Computed values

We ran Stillinger-Weber (force field) on CdZn2SeTe2 (space group Cm) and found that its compression modulus is 58 GPa.
When TaMoRu3Co3 (space group P4mm) is calculated with r2SCAN, the average volume per atom is 13.0 Å3/atom.
We ran PET-OMat-S (machine-learned potential) on hexagonal CoCuAl₆ intermetallic (space group P-6m2) and found that its average volume per atom is 14.9 Å3/atom.
When a 2D slab of As₆SSe₄Te₄ is calculated with LDA (remark: doubtful), the CBM depth below vacuum is 4.63 eV.
When MgTi2S2Se2 (space group C2/m) is calculated with PBEsol, the average volume per atom is 18.4 Å3/atom.
We ran PBE on Hf2VCN2 (space group Immm) (-2.4% biaxial strain in the (001) plane) (remark: doubtful) and found that its maximum first-shell N–neighbour separation r_max is 2.276 Å and its relative change in the (001) interplanar spacing is 1.892 %.
We ran PBEsol+D3(BJ) on Ba2ZnBi2 (space group Ibam) (+1.5% biaxial strain in the (010) plane) (remark: doubtful: the gap is so narrow that the bands may be crossed or inverted) and found that its theoretical band gap is 0.03 eV.
When orthorhombic ordered Mg₀.₂₅Zn₀.₇₅F₂ (space group Immm) is calculated with PBE, the enthalpy of formation is -2.61 eV/atom.
When AlB4N5 (space group R3m) is calculated with HSE06, the theoretical minimum direct energy gap is 5.529 eV.
When anatase titania (space group I4₁/amd) (+1.2% biaxial strain in the (001) plane) is calculated with MACE-MPA-0 (machine-learned potential), the strain-induced change in total energy is 2.730 meV per atom and the direction-averaged in-plane stress σip (positive for tension) is 3.136 GPa.
We ran PBEsol on trigonal ordered Sn₀.₃₇₅Ge₀.₆₂₅ (space group P3m1) and found that its a-axis lattice constant is 4.241 Å, its unit-cell edge length c is 13.92 Å, its density is 5.510 g/cm³, its average nearest-neighbor distance is 2.545 Å, its minimum distance from Ge to its nearest neighbors is 2.459 Å and its maximum first-shell Ge–neighbour separation r_max is 2.631 Å.
When monoclinic ordered HfS₁.₅Se₀.₅ (space group Cm) is calculated with PBE+D3(BJ), the theoretical minimum direct energy gap is 0.353 eV.
When trigonal Ge₂SiC (space group P3m1) (+3% biaxial strain in the (0001) plane, other dimensions held) is calculated with LDA (remark: doubtful), the density of states within about 0.2 eV of the Fermi energy is 0.135 states/eV per atom.
We ran BLYP on trigonal Lu₂Ge₂O₅ (space group P-3m1) (at 6 GPa) and found that its conduction-band effective mass is 0.38 m0.
We ran rev-vdW-DF2 on orthorhombic Ru₄IrCu₃Al₆ intermetallic (space group Amm2) and found that its density of states within about 0.4 eV of the Fermi energy is 0.496 states/eV per atom.
We ran PBE on LaF3 (space group Pnma) (remark: doubtful: the pseudopotential, basis or grid may have caused an error) and found that its conduction-band effective mass is 0.85 m0.